MACE-MPA-0 (machine-learned potential) gives the point defect Au_Ni in B2 MnNi (1 out of 16) a substitutional energy of 0.46 eV.
PBEsol predicts that the point defect S_As (8-fold site) in cesium magnesium arsenide (CsMg₄As₃) [No. 123] (1 out of 12) has a substitutional energy of -0.03 eV.
r2SCAN+SOC predicts that the point defect Pt_Cu in YCu₂Zn₃ intermetallic [No. 191] (1 out of 12) (remark: doubtful: it includes the strain energy of another functional's geometry) has a substitutional energy of -1.34 eV.
rev-vdW-DF2 gives the point defect As_Se (site 4 of 5) in HfPt₃Se₅Te₃ [No. 156] (1 out of 15) (remark: doubtful: it includes the strain energy of another functional's geometry) a substitutional energy of 0.21 eV.
WC gives the point defect Pd_Li (site 2 of 3) in F₄HLi₅ [No. 166] (1 out of 20) (remark: doubtful: it includes the strain energy of another functional's geometry) a substitutional energy of 2.71 eV.
PBEsol predicts that the point defect Sr_K (site 3 of 3) in K₃NaZn₂Sn₂ intermetallic [No. 6] (1 out of 12) has a substitutional energy of -0.49 eV.
r2SCAN predicts that Hf substituting for Sc in Sc4Rh7Ge6 [Im-3m] (1 in 8) has a substitutional energy of 0.38 eV.
LDA predicts that the point defect S_Te in silver copper aluminum telluride (AgCuAl₂Te₄) [No. 82] (1 out of 16) (remark: doubtful: it includes the strain energy of another functional's geometry) has a substitutional energy of -0.84 eV.
HSE06 gives the point defect O_N (site 1 of 4) in Ge₂N₈SiSn₃ [No. 160] (1 out of 32) (remark: doubtful: it includes the strain energy of another functional's geometry) a substitutional energy of -1.49 eV.
PET-MAD-S 1.6 (machine-learned potential) gives the point defect In_Al (site 1 of 5) in NiAg₄Al₅ intermetallic [No. 6] (1 out of 20) a substitutional energy of 0.31 eV.
WC predicts that the point defect Pb_Ga in ZrAuGa intermetallic [No. 62] (1 out of 8) (remark: doubtful: it includes the strain energy of another functional's geometry) has a substitutional energy of 1.58 eV.
HSE06 predicts that the point defect Ir_Zn in chalcopyrite As₂GeZn [No. 122] (1 out of 8) (remark: doubtful: it includes the strain energy of another functional's geometry) has a substitutional energy of 1.68 eV.